Simulation summary

We ran HSE06 on a phosphorus dopant on a silicon site paired with a carbon antisite on the silicon site in 4H-CSi (Si(k) and Si(k) sites, total magnetization 0 μ_B (q = +1) and 1 μ_B (q = 0)) (remark: one charge is never the lowest (negative U)) and found that its mass-weighted lattice relaxation ΔQ between the +1 and 0 charge states is 2.77 amu^½ Å and its largest single-atom relaxation between charge states +1 and 0 is 0.51 Å.
We ran PBEsol on HSE06 geometries on a silicon dopant on a hafnium site paired with a magnesium dopant on a hafnium site in ferroelectric orthorhombic HfO₂ (charge -3, spin 1/2, about C1 symmetry, nucleus: O with 1 Si at 1.68 Å and 2 Hf at 2.17 to 2.21 Å, 1.68 Å from the atom with the most spin) (remark: the electron may be partly the host's own; the sign means little, as η is near 1) and found that its ¹⁷O nuclear quadrupole coupling e²Qq/h is 2.85 MHz.
We ran r2SCAN on r2SCAN+rVV10 geometries on a surface O atom (bonded to 2 Zn, and to Si of the adsorbate; 0.1 Å below the adsorbate-free surface's top heavy atom) beside the adsorbed product of the step SiCl3* → SiCl2* + Cl* (earlier: Si2Cl6 dissociates at its bond to SiCl3; SiCl3 = trichlorosilyl) on clean (10-10) surface of wurtzite ZnO (adsorbate coverage of 0.75 per nm²) (remark: the product may have lower forms) and found that its ground-state q_Bader(O) is -1.49 e and its atoms-in-molecules (AIM) charge on O with the core vacancy present and its charge counted is -0.90 e.
When an O atom (bonded to 2 In and 2 Zn at 1.92 to 2.26 Å) in non-crystalline In-Zn oxide of metal composition In:Zn = 1:2 (pristine structure from quench run 6) is calculated with HSE06 on r2SCAN geometries (remark: such values missed their lab check; a learned potential made the glass), the ¹⁷O quadrupolar coupling constant C_Q is 2.43 MHz.
We ran r2SCAN+rVV10 on (Zn, Mo)-codoped GaN in the rocksalt structure (37.5% and 12.5% of cation sites, respectively) (stress-free, Ga₂₄Zn₁₈Mo₆N₄₈ SQS supercell, one configuration) (remark: this method missed its lab check; a structure wasn't relaxed in its final electronic state; a structure has almost no gap, so the k-mesh may be too coarse) and found that its energy relative to the wurtzite-type (B4) structure is 493.9 meV per formula unit.
We ran r2SCAN on a Ga atom (bonded to 4 O; 2.77 Å from the defect) at interstitial H (charge +1; as a hydroxyl; nearest metals Ga at 2.5 Å, Ga at 2.6 Å, Ga at 2.8 Å, Ga at 2.9 Å and In at 3.1 Å) in non-crystalline In-Ga oxide of metal composition In:Ga = 1:2 (remark: such values missed their lab check; a learned potential made the glass; includes a lasting rearrangement of the glass; the sign means little, as η is near 1) and found that its ⁷¹Ga NMR quadrupolar coupling parameter C_Q is 17.8 MHz and its EFG asymmetry parameter η is 0.98.
When the etch step (*O)3SiCl + HF(g) + NH3(g) → (*O)2SiClF + *OH + NH3(g) (HF breaking the Si-O back bond, with NH3 as the proton's relay) on Cl-terminated α-cristobalite SiO₂(101) (4.9 Cl nm⁻²) (1.63 nm² supercell) is calculated with transition-state theory on HSE06-D3(BJ)//r2SCAN+rVV10 (remark: r2SCAN+rVV10 missed its lab check on barriers; the products lie above the transition state), the log10 of the rate constant in s⁻¹ for reaction from the adsorbed state at 25 °C is -1.1, the log10 of the rate constant in s⁻¹ for reaction from the adsorbed state at 250 °C is 4.1 and the log10 of the rate constant in s⁻¹ for reaction from the adsorbed state at 600 °C is 6.8.
We ran r2SCAN on vacancy-assisted yttrium migration in hexagonal tungsten carbide (WC) (P-6m2) (substitutional on the W site, paired with V_W) and found that its net atomic charge of Y from Bader analysis, lowest-energy state is 1.65 e, its m_Y, lowest-energy state is 0 Bohr magnetons, its defect relaxation volume in the ground state is 5.9 Å^3 and its shortest Y-C distance in the lowest-energy state is 2.28 Å.
We ran RPBE on Ta interface diffusion at the Ru(0001) ∥ TiN(111) CSL interface (Ti termination) (coincidence-site match of 16:13 surface cells, θ = 13.9°, TiN strain 0.3%, 0.3%) (remark: the same calculation in r2SCAN missed its lab check; an idealized interface) and found that its E_seg relative to the most stable bulk Ru site (negative = bound) is -0.16 eV.
When an antimony dopant on a lanthanum site in A-La₂O₃ (net spin moment: 1 μB for charge +1, 0 μB for charge 0) is calculated with HSE06 (remark: one charge is never the lowest (negative U); such barriers missed their lab check, and real ones can be far lower), the classical e⁻ capture barrier (CCD curve crossing, q_initial = +1) is 0.97 eV and the Marcus-theory energy barrier to electron capture, initial charge +1 is 1.07 eV.
We ran DD-PBE0 on HSE06 geometries on Au on Si's site next to interstitial Mn in diamond cubic Si (Fd-3m) (charge 0, spin 2, about Cs symmetry, nucleus: Si with 3 Si at 2.33 to 2.38 Å, 1 Au at 2.44 Å and 1 Mn at 2.77 Å, 2.77 Å from the atom with the most spin) (remark: sensitive to the k-mesh) and found that its Voronoi spin population of the atom is 0.073 electrons.
We ran r2SCAN+rVV10 on the etch step SF4(g) → F (on 1 Ni) + SF3 (on 2 Ni and 1 O), with the surface's Ni-O parted (SF4 breaking its S-F bond) on bare NiO(100) surface (surface unit cell of 1.38 nm²) (remark: no Hubbard U) and found that its change in zero-point energy from the separated reactants to the product is 0.02 eV.
We ran HSE06 on r2SCAN geometries on an In atom (bonded to 5 O; 3.90 Å from the defect) at interstitial H (charge +1; as a hydroxyl; nearest metals Ga at 2.5 Å, In at 2.7 Å, In at 2.8 Å, Ga at 3.1 Å and In at 3.1 Å) in non-crystalline In-Ga oxide of metal composition In:Ga = 2:1 (remark: such values missed their lab check, which had only other elements; a learned potential made the glass; includes a lasting rearrangement of the glass) and found that its ¹¹⁵In NMR quadrupolar coupling parameter C_Q is 186 MHz.
When NbAl3 (I4/mmm) (D022 structure, in biaxial tension in (110), equal strains in the plane, free along its normal) is calculated with r2SCAN, the lowest vibrational frequency of a small supercell biaxially strained by 8% (rigid translations removed, imaginary shown as negative) is 3.00 THz and the lowest vibrational frequency of a small supercell biaxially strained by 12% (rigid translations removed, imaginary shown as negative) is 1.44 THz.
When Pb on Ge's site at the 30° Shockley partial in Ge (Fd-3m) (Burgers vector 1/6⟨112⟩, line along ⟨110⟩, glide plane (111), core structure: glide set, with its core atoms paired along the line, one defect per 16.1 Å of line) is calculated with r2SCAN (remark: this method missed its lab check in Si), the defect–dislocation interaction energy, attraction counted as positive, Fermi energy 0.09 eV above the valence band edge is 0.34 eV and the defect–dislocation interaction energy, attraction counted as positive, Fermi energy 0.23 eV above the valence band edge is 0.34 eV.
We ran HSE06 on a tin vacancy paired with a zirconium dopant on a tin site in rutile O₂Sn (in the most stable geometry along its diffusion pathway) (remark: not checked against measurements) and found that its ΔV_rel (q = -4, E_F = E_V) is 15.5 Å^3 and its trace of the relaxation volume tensor for q = -4, E_F at the CBM is -19.8 Å^3.
We ran PBEsol on HSE06 geometries on B on Al's site next to Sc on Al's site in wurtzite AlN (P63mc) (charge +1, spin 1/2, about Cs symmetry, nucleus: N with 4 Al at 1.87 to 1.90 Å, 2.91 Å from the atom with the most spin, mean of 2 alike) and found that its ¹⁴N Fermi contact hyperfine constant is 2.22 MHz, its ¹⁴N anisotropic hyperfine constant b (A∥ = a + 2b) is 3.14 MHz, its ¹⁴N nuclear quadrupole coupling constant is 0.23 MHz and its Voronoi spin population of the atom is 0.059 electrons.
We ran PBEsol on rescaled r2SCAN geometries on sulfur trapped by the tantalum vacancy in hexagonal tantalum nitride (TaN) (P-62m) (most stable of the nonequivalent Ta vacancy sites, S with 1 Ta and 3 N neighbors) (remark: not checked against measurements; the small cell strains the interstitial, raising its energy; includes the vacancy's move to another kind of site) and found that its binding energy E_b between the vacancy and the S interstitial (zero-point vibrations omitted, positive if binding is favourable) is 2.64 eV and its S–vacancy binding energy (relative to interstitial S, positive for attraction, with r2SCAN ZPE correction) is 2.69 eV.
When the transition state of the gas-phase oxidative addition TaHCp2 + CH3OH → TaH2(CH3O)Cp2 (singlet path) is calculated with ωB97X-D3(BJ), the imaginary-mode wavenumber (magnitude) is 1375 cm-1 and the q_Hirshfeld (first reactant fragment) is 0.13 e.
We ran transition-state theory on rev-vdW-DF2 on r2SCAN+rVV10 geometries on one He atom in Na₂Si₂O₅ (amorphous) (remark: not checked against measurements; a learned potential made the glass; uncertain by an order of magnitude or more; a real film may be far more permeable; in some cells the top is approximate, as no saddle converged) and found that its lg P at 25 °C (permeability P in mol/(m·s·Pa), dilute permeant, median over 5 cells) is -24.5, its lg P at 200 °C (permeability P in mol/(m·s·Pa), dilute permeant, median over 5 cells) is -20.1 and its lg P at 400 °C (permeability P in mol/(m·s·Pa), dilute permeant, median over 5 cells) is -17.9.
When P42/nmc tetragonal ZrO₂:(Al,Cl), Al on 6.25% of cation sites, Cl on 3.12% of anion sites (stress-free, Zr₃₀Al₂O₆₂Cl₂ SQS supercell, one configuration) is calculated with r2SCAN+rVV10, the effective coordination number of Al is 4.0, the d_mean(Al), bond length is 1.809 Å, the effective coordination number of Zr is 6.3, the d_mean(Zr), bond length is 2.144 Å, the effective coordination number of O is 3.0 and the d_mean(O), bond length is 2.111 Å.
We ran r2SCAN+rVV10 on polar orthorhombic (Pca21) Hf₀.₅Zr₀.₅O₂ with Y on 6.25% of the cation sites and W on 3.12% of the cation sites (stress-free, one Zr₁₅Hf₁₄Y₂WO₆₄ SQS, monodomain, 1 = long axis, 3 = polarization direction with fluorite as the nonpolar reference) (remark: not checked against measurements) and found that its d33 piezoelectric coefficient is -2.5 pm/V, its d31 piezoelectric coefficient is -3.3 pm/V, its d32 piezoelectric coefficient is -2.4 pm/V, its d15 piezoelectric coefficient is -2.8 pm/V, its d24 piezoelectric coefficient is 7.7 pm/V and its d33,f piezo coefficient of a clamped thin film (c-axis direction) is -4.23 pm/V.
When the aqueous cleavage of the Hf-N bond of HfF3-NH2 (a cluster model of the oxidised surface of a nitride of Hf) by H3PO4 (3 further explicit waters, etchant at 1 mol/L, a path on which the metal first binds the new group) is calculated with PBE0-D3(BJ)/SMD//B3LYP-D4 (remark: this method missed its lab check; the metal has fewer neighbors than in many solids, so may react far more easily than its film; the metal may hold too few waters; ωB97M-V's barriers on metals are below measured ones), the activation free energy at 25 °C (largest rise from the reactants or any earlier minimum) is 55.5 kJ/mol and the log10 of the per-bond transition state theory rate in s⁻¹ at 25 °C in 1 M etchant is 3.1.
We ran PBEsol on randomly placed Ge atoms on Ru sites in Ru (P63/mmc) (12.0 per 100 lattice sites) and found that its r.m.s. atomic displacement √⟨u²⟩ relative to the lattice sites is 0.07 Å and its ε₁,max over all cells, relative to the perfect crystal at equal volume, ±2 points is 0.6 %.
We ran LDA on a 3-layer stack of α-In2Se3-type In2S3 (fourfold side up) in AcBbA BaCcB CbAaC stacking (sites labeled bottom to top, uppercase for anions and lowercase for cations) (remark: not checked against measurements; rough, as the gap is nearly or fully closed) and found that its electrostatic potential step Δφ across the slab (vacuum above minus below) is 2925.8 mV and its out-of-plane 2D polarisation (positive upwards) is 25.906 pC/m.
We ran optB88-vdW//rev-vdW-DF2 on the reaction Al(Me-amd)* → Al* + Me-amd* on Al/Cu-terminated η2-CuAl(001) (axes b < c < a) (Me-amd: N,N'-dimethylacetamidinate) (remark: this method puts whole depositions too far uphill) and found that its ΔE_r (each adsorbed species calculated separately) is -0.38 eV.
When a Zn atom (bonded to 4 O; 3.45 Å from the defect) at an O vacancy (charge +2; the missing O was bonded to 2 In and 2 Zn; nearest metals In at 2.1 Å, Zn at 2.2 Å, In at 2.6 Å, Zn at 2.8 Å and In at 3.4 Å) in amorphous indium gallium zinc oxide with an atomic ratio of In:Ga:Zn = 5:1:3 is calculated with r2SCAN (remark: not checked against measurements; a learned potential made the glass; without the cell's charged background, about 0.2 eV higher per unit of positive charge; with the core hole its sign may differ), the initial-state ΔBE(Zn 1s) vs. the Zn mean in the defect-free film is -0.05 eV and the initial-state ΔBE(Zn 1s) vs. the same atom without the defect is 0.06 eV.
We ran transition-state theory on ωB97M-V//r2SCAN+rVV10 on the reaction H2(g) + C2H5* → H* + C2H6(g) (exchange with a surface group; the molecule's H atom bonds to the surface group's C atom, and the rest of the molecule stays on the surface) at a surface Ga atom on otherwise bare GaN(10-10) (H on an adjacent N, 1.32 nm² surface cell) (remark: not checked against measurements) and found that its log10 of the gas-surface reaction rate in s⁻¹ per free site at a reactant gas pressure of 1 Torr and 700 °C is -3.3, its log10 of the gas-surface reaction rate in s⁻¹ per free site at a reactant gas pressure of 1 Torr and 900 °C is -2.1 and its log10 of the gas-surface reaction rate in s⁻¹ per free site at a reactant gas pressure of 1 Torr and 1100 °C is -1.3.
We ran ωB97X-D3(BJ) on the gas-phase protolysis Sn(N(CH3)2)4 + HI → Sn(N(CH3)2)3I + HN(CH3)2 and found that its internuclear separation of the reacting Sn–N bond in the first reactant is 2.01 Å, its Sn-N Mayer BO (reacting bond, reactant 1) is 0.87, its Sn partial charge in the first reactant (Hirshfeld scheme) is 0.66 e, its r(H-I) for the reacting bond of reactant 2 is 1.61 Å and its Mayer's bond order for the reacting hydrogen-iodine bond in the second-listed reactant is 0.99.
We ran r2SCAN+rVV10 on rev-vdW-DF2 geometries on an ordered monolayer of the phosphonic acid C12H27O3P (R-PO(OH)2 → RPO3H* + ½ H2, R = dodecyl) on pristine (0001) facet of Re (surface density 3.81 molecules per nm², 1 in each cell) (remark: not checked against measurements) and found that its ΔE_rxn per molecule (vs uncoated surface + gas, negative if favourable) is -3.42 eV and its substrate workfunction (WF) before SAM deposition is 5.18 eV.
When the reaction Co(EtCp)2* + O* → Co(EtCp)* + cyclo[C(CH2CH3)(O)CHCHCHCH]* on Co(0001) is calculated with optB88-vdW//rev-vdW-DF2 (remark: the same calculation in rev-vdW-DF2 missed its lab check; the program warned about an electronic state; the path may rise further; only an estimate, as no saddle converged), the activation barrier from reactants adsorbed at infinite separation is 1.89 eV.
We ran optB88-vdW//rev-vdW-DF2 on the fragmentation of surface-bound Si₃H₈ into SiH₃SiH₂ and SiH₃ adsorbates on Si-terminated NbSi₂(10-12) after preadsorption of 5.2 × 10¹⁴ I atoms/cm² (1.53 nm² surface supercell) (remark: the same calculation in rev-vdW-DF2 missed its lab check on clean surfaces' barriers; DFT didn't follow the whole path; it binds differently on the clean surface; the clean surface's value is doubtful) and found that its transition-state energy relative to that on the clean surface, both referenced to the gas phase is 1.48 eV.